First-principles data

rutile HfO2 [P42/mnm] by AM05 -> computed bandgap 3.89 eV [observed: HfO2 (phase not stated): band gap 5.8 eV (approximate)]
CuInCl4 [R-3m] by GGA-PBE (remark: doubtful) -> reciprocal of the direction-averaged inverse hole effective mass 3.287 mₑ